Calculated properties

We ran r2SCAN shifted to the HSE06 gap on Na2Cr2TiSe6 (space group C2/m) and found that its refractive index at 589 nm (at 3° from a) is 3.05, its refractive index at 589 nm (along b) is 3.11 and its refractive index at 589 nm (nearly perpendicular to the ab plane) is 3.07. We ran r2SCAN on Zr2O3 (space group #62) and found that its elastic constant (C11) is 458 GPa, its elastic constant (C12) is 122 GPa, its elastic constant (C13) is 151 GPa, its elastic constant (C22) is 482 GPa, its elastic constant (C23) is 135 GPa and its elastic constant (C33) is 316 GPa.